DFT results

Formula, Symmetry, Case, Theory, Result
YSc₄O, Cmcm, -, r²SCAN, plasma frequency along the a axis 2.0 eV; Drude plasma frequency along b 1.9 eV; plasma energy along the c axis 2.8 eV
CoSb₂O₆ (cobalt antimonate), P3̄1m, -, r2SCAN+U, Sb–O nearest-neighbor distance 1.99 angstrom; Co–O nearest-neighbor distance 2.17 angstrom
Y3ScS6, R-3, at 600 K, r²SCAN, percentage ratio of third-order to harmonic forces under classical thermal sampling 25; % of heat-carrying phonon scattering from 4ph processes 9; wave-like tunneling share of κL in percent 15
InGa₇N₈, Cm, -, r²SCAN, ε_inf 5.70; ε_ion 4.67; index of refraction (n) 2.39; birefringence Δn 0.035; below-gap reflectance 0.168; electronic contribution to the polarizability 27.6 Å³ per formula unit